OFR2 predicts that PtNi4Al5 (P4/mmm, #123) has an energy of formation of -0.71 eV per atom. DFT-PBEsol gives rock-salt SbAl (Fm-3m, #225) a density of 5.339 g/cm³, a mean distance to the nearest neighbour of 2.849 Å, a lattice constant a of 5.699 Å and a mean distance from the Sb site to its 12 nearest neighbours of 3.439 Å. Measurements on SbAl (F-43m) find a density of 4.18 g/cm³ (solid at its melting point). rVV10 gives HfPt2Se6 (R-3) an energy of formation of -0.59 eV per atom. DFT (r2SCAN) predicts that BeCd2HgSe4 (Pmm2, #25) has a mean electron mass of 0.11 electron masses. LC-ωPBE predicts that wurtzite cadmium sulfide (under uniaxial strain of -1% in the [0001] direction) has a theoretical band gap of 7.09 eV. As measured, unstrained CdS (hexagonal, P63mc) has a band gap of 2.42 eV. DFT-PBEsol gives V2W2CN (I-4m2, #119) a volume of 11.2 Å³ per atom. HISS predicts that La2CuGaAl6 (P4mm, #99) has a volume of 20.1 Å³ per atom. hybrid DFT (HSE06) gives Mg2Nb2Zr (I4/mmm, #139) (with the lattice vectors of Mg2Hf2Zr) a theoretical band gap of 0.00 eV. DFT (LDA) predicts that Cs2O8IBr (I-4m2) (remark: doubtful: the cell and its end members may not have kept one structure) has an energy of mixing from CsO4Br and CsO4I in the I41/amd structure of 4.163 meV/atom. DFT (r2SCAN) predicts that SrAl2C2 (P-3m1, #164) has a mean electron mass of 0.36 electron masses. DFT (r2SCAN) predicts that Al3AsSb2 (P3m1, #156) (at 1 GPa) has a change in volume of -1.578 %. DFT-PBEsol predicts that Cu2STe (P-4m2) has a density of states within about 0.2 eV of the Fermi level of 0.596 states/eV per atom, a mean Fermi velocity of 4.889 10⁵ m/s, a shear modulus (Hill average) of 15.43 GPa, a Young's modulus (Hill average) of 43.55 GPa, an elastic constant C11 of 103.9 GPa and an elastic constant C12 of 61.19 GPa. DFT-PBEsol gives RhCo5 (P4/mmm, #123) (with the lattice vectors of RhCu5) a theoretical band gap of 0.00 eV. DFT-PBEsol gives SnCd4Se5 (I-4) a volume of 29.8 Å³ per atom. DFT (r2SCAN) gives Ga2AlBi3 (Pmm2, #25) a volume of 32.2 Å³ per atom. DFT (r2SCAN) gives CoIrSi4 (R-3m, #166) an energy of formation of -0.45 eV per atom. rMGGAC predicts that LaCdAsO (P4/nmm, #129) has a mean electron mass of 1.10 electron masses. DFT-PBEsol predicts that c-hafnium(IV) nitride (uniaxial strain ∥ [110]: +3%, transverse dimensions constant) (remark: doubtful) has a mean electronic relative permittivity of 11.52 and a long-wavelength refractive index (mean over directions) of 3.395. DFT-PBEsol predicts that MoZn7 (Fm-3m) has a density of states within about 0.2 eV of the Fermi level of 0.299 states/eV per atom. DFT (r2SCAN) gives SrHOI (P63mc) (-3% biaxial strain in the (0001) plane, other dimensions held) an energy relative to the unstrained cell of 12.11 meV/atom and a mean in-plane stress, positive in tension of -3.038 GPa. WC predicts that RuZr (R-3m) has a density of states within about 0.4 eV of the Fermi level of 0.385 states/eV per atom. WC gives Si2CSn (Fmm2) (+3% biaxial strain in the (010) plane) a volume of 19.3 Å³ per atom. Stillinger-Weber (force field) predicts that Hg6SSe4Te (P3m1, #156) has a lowest optical phonon at the zone centre (negative if imaginary) of 21.49 cm⁻¹. r2SCAN+rVV10 predicts that Ga6P2AsSb3 (P3m1) has a volume of 24.6 Å³ per atom. hybrid DFT (HSE06) gives titanium trialuminide (TiAl3) (Pmmm, #47) (with the lattice vectors of NiAl3) a density of states within about 0.2 eV of the Fermi level of 0.375 states/eV per atom and a mean Fermi velocity of 4.371 10⁵ m/s. DD-r2SCANH predicts that wurtzite gallium nitride (-1% (10-10) biaxial strain) has a theoretical band gap of 3.64 eV. Experimentally, unstrained GaN (P63mc) has a band gap of 3.39 eV (300 K). hybrid DFT (HSE06) gives BaSiSe3 (C2/m) a theoretical band gap of 3.12 eV. DFT (r2SCAN) predicts that ZrTaNb2N4 (P3m1, #156) has a resistivity at 300 K of 35.5 μΩ cm. HSE06+D3 predicts that SeS3 (P1, #1) has a volume of 29.3 Å³ per atom. hybrid DFT (HSE06) predicts that Pt3Se4S4 (R3) has a theoretical band gap of 0.00 eV. DFT (LDA) predicts that Pt4Sn (I4/m) has a density of states within about 0.2 eV of the Fermi level of 0.724 states/eV per atom. PET-OMAD-S (machine-learned potential) gives Y2VPO8 (I-4m2) (remark: without LO-TO splitting) a top optical phonon of 999 cm⁻¹.